Computed values

formula & symmetry & case & method & result \\
\hline
Al$_5$RhW$_4$ & P4/m, no. 83 & using the Ru$_4$RhAl$_5$ cell parameters & HSE06 & N(E) within ~0.2 eV of E$_F$ 0.425 states/eV per atom \\
titanium disulfide & P4$_2$/mnm, no. 136 & - & r2SCAN+rVV10 & N(E) within ~0.2 eV of E$_F$ 0.081 states/eV per atom \\
zinc silicon arsenide & R3m, no. 160 & (11-20) plane strained biaxially by -2% & PBEsol & N(E) within ~0.2 eV of E$_F$ 0.140 states/eV per atom; total energy per atom referenced to zero strain 6.164 meV atom⁻¹; mean in-plane stress σ$_∥$ (positive = tensile) -2.298 GPa \\
niobium monoxide & R-3m, no. 166 & - & LDA+SOC & N(E) within ~0.2 eV of E$_F$ 0.445 states/eV per atom; Fermi velocity averaged over the Fermi surface 7.539 10⁵ m/s \\